Relaxed structures from a DFT study of a Ge dangling bond (backed by two Ge and one Si) near the interface of SiO2 on relaxed Si0.25Ge0.75(001)

They can include metastable forms and reference structures, such as a clean host or a free molecule. Learned potentials proposed many of the starting structures, and made any amorphous part.

A reaction's end (Ge70H5O72Si66, charge -1), relaxed in r2SCAN:
213
Lattice="11.2212 0 0 0 11.2212 0 0.0683 0.5976 30.4881" pbc="T T T"
O 5.916 9.477 0.118
O 10.594 5.575 0.153
O 11.177 0.31 0.385
O 3.758 11.086 0.413
Ge 6.759 1.306 0.478
Ge 1.712 7.422 0.535
Si 4.783 4.865 0.748
Si 6.57 6.512 0.733
Si 1.027 1.475 0.811
Si 9.61 4.534 0.927
Si 10.092 10.388 0.852
Si 5.665 8.581 1.543
H 4.24 9.03 1.704
Si 2.875 0.341 1.752
Ge 5.706 2.991 1.943
Ge 8.323 0.184 2.044
Ge 2.954 5.848 1.972
Ge 0.116 8.653 1.976
Ge 11.058 3.027 2.109
Ge 8.246 5.832 2.308
Ge 4.21 1.603 3.31
Ge 1.46 4.402 3.335
Ge 6.958 9.789 3.271
Ge 1.673 9.996 3.289
Ge 4.491 7.167 3.401
Ge 9.861 7.276 3.423
Ge 9.742 1.554 3.514
Ge 7.057 4.204 3.615
Si 2.834 2.981 4.747
Si 2.989 8.55 4.731
Ge 0.08 11.309 4.727
Ge 5.598 11.299 4.69
Ge 0.029 5.775 4.779
Si 8.431 8.609 4.787
Ge 5.579 5.619 4.912
Si 8.479 2.914 4.981
Ge 1.447 1.565 6.127
Ge 1.489 7.212 6.113
Si 9.847 9.951 6.141
Ge 7.008 1.478 6.185
Si 4.174 4.27 6.241
Si 9.873 4.367 6.211
Ge 7.069 7.136 6.153
Si 4.236 9.955 6.154
Ge 0.021 8.567 7.545
Ge 5.642 8.577 7.538
Ge 2.852 11.353 7.549
Ge 5.596 2.894 7.6
Ge 0.044 2.963 7.567
Ge 2.82 5.746 7.564
Ge 8.472 5.75 7.59
Ge 8.475 11.328 7.567
Ge 4.208 1.526 9.044
Ge 9.845 1.559 8.989
Ge 1.445 4.337 9.013
Ge 7.053 4.314 8.988
Ge 4.225 7.178 8.971
Ge 9.842 7.174 9.015
Ge 7.064 9.932 8.994
Ge 1.444 9.95 8.99
Si 2.851 2.972 10.407
Si 8.473 2.953 10.384
Ge 5.611 5.736 10.376
Ge 11.22 5.716 10.411
Si 2.853 8.565 10.386
Si 8.44 8.57 10.395
Ge 5.646 11.334 10.422
Ge 0.024 11.356 10.412
Si 9.807 9.947 11.743
Ge 1.46 1.592 11.799
Ge 7.084 1.581 11.788
Si 9.819 4.311 11.785
Si 4.215 4.353 11.77
Ge 1.452 7.138 11.758
Ge 7.028 7.167 11.769
Si 4.236 9.933 11.766
Ge 8.421 5.713 13.146
Ge 11.181 8.528 13.088
Ge 5.658 3.039 13.16
Ge 11.24 2.991 13.221
Ge 2.826 5.702 13.205
Ge 5.585 8.55 13.197
Ge 2.905 11.369 13.153
Ge 8.483 11.352 13.185
Ge 1.386 9.943 14.42
Ge 4.336 1.598 14.577
Ge 9.836 1.589 14.637
Ge 9.829 7.082 14.557
Ge 4.133 7.173 14.64
Ge 7.08 9.913 14.581
Ge 1.444 4.333 14.727
Ge 6.994 4.452 14.681
Si 8.505 8.525 15.937
Si 2.659 8.585 15.923
Si 2.882 2.868 16.045
Si 8.424 3.014 15.985
Ge 0.077 11.336 15.953
Ge 5.752 11.362 16.001
Ge 11.241 5.814 16.137
Ge 5.562 5.913 16.143
Ge 3.763 10.365 17.031
Si 2.035 0.855 17.116
Si 10.306 9.507 17.121
Si 7.208 1.553 17.339
Si 0.832 7.832 17.266
Si 4.261 4.299 17.384
Si 7.048 7.392 17.427
Ge 9.897 4.206 17.484
H 10.911 3.165 17.984
O 8.415 0.903 18.284
O 7.731 6.284 18.395
Si 5.547 2.675 18.545
O 3.296 5.089 18.505
O 6.471 8.549 18.463
H 3.955 10.016 18.504
O 9.889 9.942 18.663
O 1.851 0.81 18.778
O 1.03 7.709 18.919
O 4.365 1.609 18.97
Si 8.881 5.509 19.219
Si 8.997 11.086 19.379
Si 2.925 1.591 19.706
O 0.889 5.223 19.666
O 2.278 3.048 19.848
Si 2.382 4.631 19.764
O 9.943 6.619 19.769
O 6.208 3.182 19.939
Si 0.322 6.71 19.979
Si 6.636 9.165 19.955
O 7.693 10.382 20.042
O 9.943 0.633 20.471
O 8.153 4.84 20.513
O 5.195 9.705 20.5
Si 6.708 4.286 20.989
O 5.579 5.446 21.043
O 7.127 8.013 21.004
O 3.181 0.992 21.167
O 2.984 5.126 21.169
O 3.948 7.525 21.265
O 0.653 7.156 21.491
Si 4.217 5.993 21.708
Si 4.4 9.004 21.738
Si 10.535 11.486 21.945
O 3.11 9.843 22.211
O 10.032 9.97 22.167
O 0.927 11.471 22.165
O 6.873 3.539 22.398
Si 2.534 11.361 22.363
Si 6.917 7.998 22.615
O 5.516 8.788 22.922
O 9.891 1.263 23.037
Si 0.492 6.912 23.077
O 6.884 6.486 23.166
O 4.218 5.857 23.318
O 11.01 5.496 23.405
O 8.127 8.693 23.379
Si 9.647 9.159 23.499
O 10.736 8.012 23.719
O 3.053 0.702 23.786
O 1.922 7.015 23.804
Si 6.56 3.082 23.908
O 5.164 2.284 23.998
O 7.695 2.025 24.357
Si 9.309 1.97 24.371
O 9.835 3.475 24.392
Si 3.203 6.326 24.495
Si 10.123 5.017 24.674
Si 7.157 5.945 24.677
Si 4.073 1.422 24.825
O 6.553 4.441 24.811
O 8.758 5.867 24.847
O 9.653 10.092 24.778
O 2.792 5.024 25.339
O 3.917 7.415 25.444
O 9.786 1.225 25.726
O 3.209 2.458 25.702
O 6.505 7.017 25.713
O 4.788 11.586 25.828
O 10.958 5.188 26.036
Si 10.224 10.914 26.007
O 0.62 10.798 26.085
Si 3.212 3.9 26.415
Si 5.172 7.631 26.45
O 5.216 9.203 26.852
O 4.638 4.234 27.086
Si 4.536 10.66 27.15
O 2.927 10.523 27.322
O 9.607 10.28 27.359
Si 1.43 11.068 27.473
O 2.154 3.869 27.604
Si 10.709 5.129 27.63
O 1.269 1.417 27.772
O 4.977 6.755 27.795
O 9.211 5.661 27.964
O 10.911 3.6 28.174
Si 5.222 5.207 28.238
O 6.79 4.822 28.33
O 0.584 6.116 28.309
Si 1.146 2.897 28.386
O 5.086 11.358 28.511
O 0.676 10.245 28.645
Si 10.336 9.768 28.714
O 10.38 8.176 28.922
Si 8.042 5.516 29.082
Si 0.213 7.094 29.559
O 4.508 4.998 29.67
O 7.473 6.896 29.747
H 7.617 2.466 29.796
O 1.57 2.842 29.933
O 9.532 10.434 29.933
O 8.659 4.555 30.248
Si 5.285 11.461 30.152
H 2.737 9.055 30.433

A reaction's end (Ge70H5O72Si66, charge -1), relaxed in r2SCAN:
213
Lattice="11.2212 0 0 0 11.2212 0 0.0683 0.5976 30.4881" pbc="T T T"
O 3.769 0.251 0.083
O 10.649 5.533 0.145
O 11.175 0.281 0.355
O 5.42 9.384 0.369
Ge 6.815 1.207 0.479
Ge 1.703 7.453 0.542
Si 4.834 4.819 0.734
Si 6.708 6.41 0.734
Si 1.114 1.348 0.814
Si 9.709 4.444 0.911
Si 10.126 10.349 0.862
Si 2.998 0.156 1.632
Si 5.862 8.449 1.655
Ge 5.685 2.905 1.927
Ge 2.935 5.82 1.89
H 3.569 10.004 1.893
Ge 8.393 0.193 2.056
Ge 11.149 2.941 2.112
Ge 0.159 8.693 2.056
Ge 8.347 5.728 2.321
Ge 4.124 1.541 3.268
Ge 1.462 4.409 3.336
Ge 4.27 7.348 3.268
Ge 7.033 9.845 3.31
Ge 9.865 7.284 3.419
Ge 1.516 10.224 3.423
Ge 9.71 1.62 3.554
Ge 6.984 4.215 3.581
Ge 5.562 0.099 4.677
Si 2.823 2.976 4.724
Si 2.841 8.688 4.739
Ge 0.02 5.788 4.777
Ge 5.531 5.783 4.764
Si 8.449 8.612 4.817
Ge 11.133 0.133 4.858
Si 8.407 2.97 4.989
Ge 1.405 1.598 6.135
Si 4.152 4.36 6.145
Ge 1.459 7.235 6.119
Ge 7.036 7.171 6.138
Ge 6.974 1.493 6.184
Si 9.847 4.39 6.207
Si 4.212 9.976 6.153
Si 9.766 9.975 6.237
Ge 2.828 0.165 7.54
Ge 5.569 2.969 7.541
Ge 5.611 8.599 7.541
Ge 0.017 2.993 7.576
Ge 2.796 5.767 7.55
Ge 8.441 5.774 7.576
Ge 11.22 8.591 7.564
Ge 8.394 11.35 7.622
Ge 4.181 1.589 9.006
Ge 9.819 1.58 8.991
Ge 7.032 4.336 8.978
Ge 1.417 4.37 9.012
Ge 4.2 7.192 8.966
Ge 9.807 7.2 9.014
Ge 1.433 9.976 8.993
Ge 7.001 9.956 9.03
Si 2.824 3.001 10.401
Si 8.45 2.974 10.382
Ge 11.191 5.744 10.411
Ge 5.59 5.755 10.37
Si 2.835 8.585 10.385
Si 8.409 8.594 10.401
Ge 5.594 11.385 10.42
Ge 11.225 11.377 10.41
Si 9.788 9.965 11.741
Ge 1.444 1.611 11.794
Ge 7.062 1.602 11.787
Si 9.8 4.329 11.783
Si 4.196 4.371 11.766
Ge 1.43 7.16 11.757
Ge 7.007 7.18 11.769
Si 4.206 9.962 11.765
Ge 8.402 5.725 13.146
Ge 11.162 8.547 13.088
Ge 11.226 3.007 13.216
Ge 5.639 3.057 13.161
Ge 2.81 5.72 13.201
Ge 5.567 8.573 13.189
Ge 2.878 11.386 13.158
Ge 8.465 11.369 13.181
Ge 1.367 9.957 14.425
Ge 4.324 1.607 14.577
Ge 9.826 1.599 14.631
Ge 9.816 7.092 14.551
Ge 4.123 7.187 14.636
Ge 7.069 9.921 14.576
Ge 1.436 4.343 14.722
Ge 6.981 4.461 14.684
Si 8.495 8.532 15.933
Si 2.648 8.595 15.918
Si 2.872 2.875 16.046
Si 8.415 3.019 15.981
Ge 0.062 11.348 15.96
Ge 5.745 11.368 15.998
Ge 11.231 5.821 16.127
Ge 5.552 5.924 16.145
Ge 3.756 10.37 17.03
Si 2.025 0.861 17.119
Si 10.299 9.509 17.117
Si 7.215 1.547 17.338
Si 0.825 7.833 17.258
Si 4.264 4.295 17.383
Si 7.05 7.394 17.429
Ge 9.896 4.208 17.473
H 10.914 3.166 17.963
O 8.423 0.902 18.287
O 7.74 6.285 18.393
Si 5.551 2.662 18.538
O 3.307 5.072 18.518
O 6.483 8.55 18.472
H 3.952 10.018 18.502
O 9.881 9.929 18.663
O 1.848 0.806 18.782
O 1.03 7.698 18.909
O 4.362 1.602 18.96
Si 8.887 5.502 19.214
Si 9.004 11.082 19.382
Si 2.931 1.575 19.711
O 0.898 5.207 19.659
Si 2.389 4.614 19.773
O 9.951 6.604 19.774
O 2.286 3.032 19.872
O 6.22 3.154 19.933
Si 0.333 6.694 19.971
Si 6.654 9.161 19.965
O 7.697 10.389 20.051
O 9.964 0.611 20.474
O 8.164 4.818 20.502
O 5.211 9.685 20.516
Si 6.725 4.252 20.986
O 5.594 5.409 21.043
O 7.163 8.012 21.009
O 3.202 0.959 21.163
O 2.99 5.115 21.177
O 3.98 7.497 21.285
O 0.683 7.138 21.479
Si 4.238 5.96 21.714
Si 4.428 8.977 21.756
Si 10.562 11.457 21.945
O 3.136 9.814 22.228
O 10.061 9.94 22.169
O 0.955 11.441 22.166
O 6.905 3.492 22.387
Si 2.562 11.333 22.367
Si 6.956 7.981 22.62
O 5.551 8.762 22.935
O 9.924 1.234 23.037
O 6.932 6.458 23.145
Si 0.524 6.872 23.062
O 4.25 5.8 23.322
O 11.041 5.452 23.377
O 8.161 8.675 23.398
Si 9.689 9.127 23.504
O 10.766 7.966 23.71
O 3.086 0.677 23.787
O 1.952 6.957 23.796
Si 6.6 3.041 23.902
O 5.207 2.239 24.005
Si 9.358 1.938 24.379
O 7.744 1.999 24.365
O 9.897 3.437 24.412
Si 3.227 6.263 24.494
Si 10.172 4.986 24.663
Si 7.201 5.905 24.652
Si 4.111 1.381 24.831
O 6.59 4.406 24.792
O 8.8 5.824 24.831
O 9.736 10.05 24.79
O 2.816 4.964 25.343
O 3.943 7.349 25.442
O 9.847 1.187 25.725
O 3.254 2.412 25.721
O 6.547 6.974 25.685
O 4.823 11.541 25.832
O 11.019 5.191 26.015
Si 10.293 10.883 26.019
O 0.69 10.764 26.121
Si 3.259 3.856 26.428
Si 5.214 7.575 26.422
O 5.253 9.146 26.797
O 4.697 4.203 27.071
Si 4.605 10.599 27.148
O 9.654 10.268 27.369
O 2.999 10.512 27.397
Si 1.488 11.038 27.519
O 2.229 3.829 27.642
Si 10.776 5.113 27.61
O 1.314 1.387 27.808
O 5.046 6.72 27.783
O 9.269 5.623 27.945
O 10.973 3.584 28.145
Si 5.28 5.172 28.226
O 6.847 4.779 28.334
O 0.635 6.11 28.303
Si 1.196 2.871 28.414
O 5.285 11.192 28.497
Si 10.365 9.741 28.728
O 0.71 10.209 28.675
O 10.392 8.144 28.912
Si 8.116 5.46 29.069
Si 0.239 7.081 29.554
O 4.553 4.986 29.653
O 7.562 6.853 29.734
H 7.648 2.407 29.797
O 1.561 2.834 29.97
O 9.543 10.381 29.953
Si 5.266 11.438 30.132
O 8.729 4.499 30.236
H 2.787 9.034 30.449

A reaction's end (Ge70H5O72Si66, charge -1), relaxed in r2SCAN:
213
Lattice="11.2212 0 0 0 11.2212 0 0.0683 0.5976 30.4881" pbc="T T T"
O 10.586 5.546 0.113
Ge 1.918 7.64 0.199
O 11.14 0.336 0.354
O 5.468 9.328 0.445
O 3.615 11.181 0.444
Ge 6.704 1.189 0.51
Si 4.778 4.831 0.729
Si 6.684 6.371 0.723
Si 0.969 1.507 0.813
Si 10.114 10.36 0.829
Si 9.642 4.494 0.899
H 3.24 8.962 1.41
Si 5.921 8.366 1.706
Si 2.767 0.41 1.817
Ge 2.849 5.888 1.758
Ge 0.201 8.598 1.827
Ge 5.683 2.949 1.929
Ge 8.366 0.179 2.033
Ge 11.059 3.046 2.132
H 3.532 9.209 2.068
Ge 8.319 5.76 2.331
Ge 4.186 1.614 3.33
Ge 1.496 4.432 3.303
Ge 4.312 7.21 3.265
Ge 7.064 9.816 3.322
Ge 1.549 10.037 3.297
Ge 9.906 7.304 3.364
Ge 9.714 1.595 3.523
Ge 7.028 4.191 3.592
Ge 0.022 0.123 4.748
Si 2.827 3.008 4.75
Ge 0.036 5.787 4.744
Si 2.92 8.616 4.718
Ge 5.588 11.297 4.683
Ge 5.569 5.721 4.793
Si 8.498 8.596 4.806
Si 8.446 2.939 4.993
Ge 1.438 1.585 6.122
Ge 1.475 7.22 6.104
Ge 7.07 7.157 6.127
Si 4.227 9.959 6.147
Ge 6.998 1.481 6.185
Si 4.179 4.347 6.179
Si 9.875 4.388 6.192
Si 9.849 9.971 6.174
Ge 2.849 0.147 7.537
Ge 5.639 8.586 7.527
Ge 5.59 2.946 7.557
Ge 0.036 2.98 7.559
Ge 2.82 5.77 7.553
Ge 8.465 5.76 7.57
Ge 0.033 8.586 7.552
Ge 8.459 11.337 7.582
Ge 4.204 1.565 9.011
Ge 9.844 1.573 8.985
Ge 7.055 4.327 8.978
Ge 1.442 4.356 8.999
Ge 4.226 7.191 8.967
Ge 9.835 7.19 9.001
Ge 7.05 9.944 8.998
Ge 1.457 9.965 8.994
Si 2.846 2.99 10.396
Si 8.473 2.964 10.38
Ge 5.611 5.746 10.369
Ge 11.216 5.733 10.401
Si 2.86 8.578 10.388
Si 8.436 8.582 10.391
Ge 0.025 11.369 10.407
Ge 5.636 11.366 10.405
Si 9.808 9.957 11.738
Ge 1.463 1.605 11.793
Ge 7.084 1.592 11.785
Si 9.821 4.323 11.778
Si 4.215 4.362 11.765
Ge 1.452 7.15 11.755
Ge 7.03 7.174 11.764
Si 4.238 9.954 11.76
Ge 8.423 5.72 13.144
Ge 11.182 8.539 13.086
Ge 5.657 3.048 13.158
Ge 11.243 3.002 13.217
Ge 2.826 5.71 13.203
Ge 5.589 8.564 13.189
Ge 2.905 11.381 13.151
Ge 8.485 11.36 13.183
Ge 1.389 9.953 14.42
Ge 4.34 1.603 14.579
Ge 9.842 1.596 14.635
Ge 9.835 7.086 14.553
Ge 4.139 7.181 14.635
Ge 7.086 9.914 14.579
Ge 1.448 4.337 14.728
Ge 6.998 4.456 14.681
Si 8.511 8.524 15.936
Si 2.663 8.59 15.919
Si 2.885 2.868 16.049
Si 8.427 3.016 15.986
Ge 0.084 11.343 15.958
Ge 5.759 11.362 15.999
Ge 11.242 5.815 16.137
Ge 5.565 5.917 16.144
Ge 3.771 10.365 17.032
Si 2.042 0.855 17.13
Si 10.312 9.509 17.117
Si 7.218 1.547 17.341
Si 0.837 7.832 17.261
Si 4.268 4.295 17.386
Si 7.059 7.387 17.431
Ge 9.899 4.208 17.489
H 10.917 3.165 17.979
O 8.425 0.903 18.291
O 7.735 6.278 18.403
Si 5.555 2.668 18.545
O 3.303 5.08 18.511
O 6.49 8.552 18.462
H 3.967 10.01 18.503
O 9.898 9.939 18.66
O 1.867 0.802 18.794
O 1.032 7.707 18.913
O 4.373 1.61 18.987
Si 8.884 5.505 19.233
Si 9.014 11.085 19.384
Si 2.935 1.587 19.727
O 0.895 5.221 19.664
Si 2.386 4.626 19.769
O 9.949 6.615 19.775
O 2.28 3.043 19.858
O 6.237 3.178 19.925
Si 0.329 6.708 19.978
Si 6.656 9.161 19.957
O 7.711 10.379 20.049
O 9.97 0.624 20.473
O 8.161 4.837 20.533
O 5.214 9.697 20.501
Si 6.712 4.274 20.995
O 5.583 5.432 21.034
O 7.146 8.004 21
O 3.194 0.998 21.193
O 2.987 5.122 21.174
O 3.966 7.514 21.264
O 0.669 7.159 21.486
Si 4.227 5.982 21.708
Si 4.42 8.992 21.737
Si 10.56 11.473 21.95
O 3.127 9.829 22.203
O 10.054 9.957 22.162
O 0.952 11.457 22.187
O 6.84 3.511 22.399
Si 2.56 11.345 22.385
Si 6.937 7.984 22.612
O 5.537 8.775 22.92
O 9.914 1.251 23.037
Si 0.508 6.902 23.071
O 6.902 6.468 23.156
O 4.235 5.839 23.317
O 11.018 5.487 23.382
O 8.15 8.675 23.375
Si 9.668 9.149 23.496
O 10.76 8.005 23.722
O 3.1 0.644 23.818
O 1.938 6.992 23.8
Si 6.566 3.06 23.921
O 5.186 2.242 24.064
O 7.717 2.013 24.347
Si 9.329 1.961 24.369
O 9.857 3.464 24.383
Si 3.216 6.301 24.495
Si 10.144 5.008 24.661
Si 7.176 5.931 24.669
O 6.572 4.427 24.81
O 8.777 5.855 24.837
O 9.672 10.09 24.768
Si 4.086 1.381 24.881
O 2.806 4.996 25.334
O 3.93 7.385 25.449
O 9.79 1.218 25.729
O 3.186 2.43 25.705
O 6.523 7.006 25.7
O 4.779 11.58 25.943
O 10.991 5.183 26.012
Si 10.22 10.906 26.013
O 0.615 10.801 26.108
Si 3.223 3.873 26.414
Si 5.187 7.595 26.452
O 5.213 9.162 26.874
O 4.665 4.186 27.063
Si 4.512 10.595 27.226
O 9.577 10.264 27.348
O 2.903 10.465 27.358
Si 1.418 11.049 27.504
O 2.188 3.862 27.624
Si 10.74 5.117 27.608
O 1.321 1.403 27.81
O 5.016 6.701 27.787
O 9.223 5.597 27.928
O 10.937 3.579 28.137
Si 5.251 5.151 28.221
O 6.815 4.753 28.32
O 0.583 6.118 28.294
Si 1.168 2.892 28.394
O 5.049 11.185 28.65
Si 10.293 9.741 28.71
O 0.623 10.249 28.659
O 10.341 8.152 28.909
Si 8.081 5.433 29.059
Si 0.232 7.106 29.561
O 4.538 4.946 29.652
O 7.533 6.828 29.725
H 7.471 2.337 29.761
O 9.489 10.424 29.927
O 1.551 2.873 29.952
O 8.678 4.478 30.243
Si 5.132 11.364 30.292

A reaction's end (Ge70H5O72Si66, charge -1), relaxed in r2SCAN:
213
Lattice="11.2212 0 0 0 11.2212 0 0.0683 0.5976 30.4881" pbc="T T T"
O 10.611 5.549 0.105
H 2.612 8.538 0.069
O 11.133 0.325 0.372
Si 4.643 5.261 0.422
Ge 6.625 1.233 0.531
O 5.405 9.3 0.465
O 3.576 11.096 0.458
Ge 1.641 7.472 0.562
Si 6.745 6.393 0.747
Si 0.985 1.48 0.827
Si 9.663 4.486 0.892
Si 10.055 10.402 0.852
Si 5.918 8.379 1.724
Si 2.779 0.381 1.835
Ge 5.512 3.099 1.767
Ge 2.853 5.832 1.922
Ge 8.306 0.223 2.027
Ge 0.047 8.676 1.996
Ge 11.066 3.032 2.121
Ge 8.339 5.721 2.338
Ge 4.215 1.653 3.294
Ge 4.29 7.287 3.281
Ge 7.041 9.844 3.34
Ge 1.565 10.046 3.325
Ge 1.443 4.409 3.373
Ge 9.845 7.271 3.443
Ge 9.691 1.61 3.519
Ge 6.946 4.162 3.522
Ge 5.572 0.11 4.689
Si 2.914 8.649 4.75
Ge 0.023 0.156 4.753
Si 2.838 2.998 4.754
Ge 0.018 5.794 4.801
Ge 5.569 5.753 4.761
Si 8.464 8.621 4.836
Si 8.402 2.974 4.962
Ge 1.431 1.609 6.136
Ge 1.477 7.237 6.125
Ge 7.04 7.175 6.14
Ge 6.993 1.505 6.182
Si 4.176 4.378 6.161
Si 9.832 4.39 6.201
Si 4.222 9.997 6.164
Si 9.85 9.989 6.175
Ge 5.585 2.975 7.546
Ge 5.62 8.605 7.54
Ge 2.837 0.173 7.552
Ge 11.237 2.997 7.564
Ge 2.822 5.781 7.56
Ge 8.443 5.779 7.579
Ge 0.028 8.606 7.56
Ge 8.455 11.359 7.577
Ge 4.199 1.597 9.01
Ge 9.836 1.585 8.992
Ge 7.042 4.343 8.985
Ge 1.43 4.372 8.999
Ge 4.218 7.205 8.979
Ge 9.824 7.208 9.001
Ge 1.45 9.983 9.003
Ge 7.045 9.963 8.995
Si 2.838 3.009 10.398
Si 8.464 2.98 10.382
Ge 5.604 5.761 10.378
Ge 11.208 5.75 10.4
Si 2.853 8.594 10.394
Si 8.429 8.6 10.392
Ge 5.631 11.388 10.4
Ge 11.239 11.385 10.414
Si 9.802 9.971 11.74
Ge 1.46 1.619 11.795
Ge 7.078 1.607 11.787
Si 9.816 4.338 11.778
Si 4.207 4.377 11.768
Ge 1.445 7.164 11.756
Ge 7.026 7.19 11.767
Si 4.236 9.972 11.757
Ge 8.419 5.733 13.143
Ge 11.177 8.552 13.086
Ge 11.239 3.016 13.215
Ge 5.652 3.061 13.158
Ge 2.821 5.724 13.204
Ge 5.586 8.58 13.188
Ge 2.903 11.394 13.151
Ge 8.479 11.374 13.183
Ge 1.389 9.963 14.417
Ge 4.34 1.612 14.579
Ge 9.841 1.606 14.632
Ge 9.834 7.096 14.551
Ge 4.138 7.193 14.633
Ge 7.085 9.924 14.579
Ge 1.447 4.347 14.727
Ge 6.996 4.466 14.68
Si 8.511 8.532 15.933
Si 2.663 8.6 15.916
Si 2.884 2.877 16.048
Si 8.427 3.025 15.982
Ge 0.082 11.352 15.954
Ge 5.76 11.37 15.999
Ge 11.241 5.824 16.133
Ge 5.564 5.926 16.142
Ge 3.771 10.374 17.029
Si 2.041 0.863 17.126
Si 10.314 9.517 17.113
Si 7.224 1.553 17.338
Si 0.837 7.838 17.256
Si 4.271 4.3 17.383
Si 7.063 7.392 17.426
Ge 9.9 4.214 17.484
H 10.918 3.171 17.972
O 8.434 0.914 18.291
O 7.737 6.283 18.402
Si 5.558 2.668 18.538
O 3.304 5.078 18.509
O 6.498 8.562 18.453
H 3.969 10.019 18.5
O 9.902 9.947 18.658
O 1.865 0.803 18.79
O 1.034 7.707 18.908
O 4.372 1.612 18.975
Si 8.885 5.507 19.229
Si 9.021 11.094 19.383
Si 2.937 1.584 19.721
O 0.896 5.218 19.656
Si 2.386 4.622 19.765
O 9.951 6.615 19.775
O 2.282 3.039 19.86
O 6.246 3.165 19.921
Si 6.666 9.167 19.948
Si 0.333 6.706 19.97
O 7.715 10.39 20.045
O 9.979 0.625 20.476
O 8.166 4.831 20.526
O 5.222 9.694 20.494
Si 6.719 4.262 20.989
O 5.588 5.419 21.02
O 7.166 8.008 20.985
O 3.205 0.988 21.183
O 2.987 5.12 21.169
O 3.979 7.504 21.254
O 0.681 7.157 21.477
Si 4.235 5.971 21.698
Si 4.432 8.981 21.728
Si 10.575 11.475 21.951
O 3.135 9.814 22.189
O 10.067 9.961 22.171
O 0.966 11.455 22.185
O 6.843 3.498 22.393
Si 2.575 11.332 22.374
Si 6.957 7.979 22.596
O 5.553 8.762 22.907
O 9.933 1.255 23.04
O 6.939 6.458 23.125
Si 0.521 6.894 23.06
O 4.25 5.82 23.305
O 11.028 5.478 23.367
O 8.163 8.675 23.367
Si 9.683 9.143 23.499
O 10.774 7.996 23.714
O 3.129 0.62 23.804
O 1.949 6.967 23.792
Si 6.58 3.06 23.921
O 5.208 2.23 24.082
O 7.743 2.027 24.349
Si 9.353 1.964 24.373
O 9.9 3.459 24.411
Si 3.239 6.296 24.484
Si 7.203 5.935 24.645
Si 10.172 5.009 24.661
O 6.59 4.436 24.794
O 8.802 5.848 24.836
O 9.687 10.068 24.785
Si 4.095 1.365 24.879
O 2.856 5.007 25.362
O 3.954 7.415 25.393
O 9.809 1.209 25.728
O 3.165 2.416 25.668
O 6.555 7.035 25.651
O 11.034 5.212 26.004
Si 10.234 10.9 26.018
O 4.773 11.567 25.955
O 0.627 10.786 26.122
Si 3.269 3.845 26.401
Si 5.207 7.585 26.41
O 5.223 9.139 26.884
O 4.745 4.08 27.004
Si 4.519 10.572 27.235
O 9.589 10.282 27.365
O 2.909 10.431 27.371
Si 1.435 11.041 27.513
O 2.267 3.846 27.643
Si 10.799 5.133 27.6
O 5.023 6.617 27.683
O 1.354 1.399 27.803
O 9.297 5.633 27.947
O 11.005 3.601 28.129
Si 5.311 5.082 28.145
O 6.897 4.774 28.238
O 0.648 6.143 28.29
Si 1.224 2.887 28.399
Si 10.307 9.762 28.723
O 0.639 10.259 28.685
O 5.043 11.16 28.662
O 10.361 8.166 28.893
Si 8.12 5.452 29.044
Si 0.217 7.109 29.535
O 4.624 4.834 29.577
O 7.573 6.839 29.726
H 7.426 2.285 29.757
O 9.49 10.407 29.948
O 1.573 2.841 29.963
H 4.267 7.116 30.147
O 8.706 4.483 30.226
Si 5.117 11.346 30.308
